{"formula": "Mg2Cu3P", "sg": "R-3m", "xc": "r2SCAN+D3(BJ)-ATM", "V/N [Å³ per atom]": 13.7}
{"formula": "CrCu3TeSe3", "sg": "R3m", "xc": "MACE-MPA-0 (machine-learned potential)", "V/N [Å³ per atom]": 24.1}
{"formula": "LaHfSbO6", "sg": "#149", "xc": "SevenNet-0+D3(BJ) (machine-learned potential)", "V/N [Å³ per atom]": 14.4}
{"formula": "TaNbPt2Pd8", "sg": "C2/m", "xc": "r2SCAN-L", "V/N [Å³ per atom]": 15.6}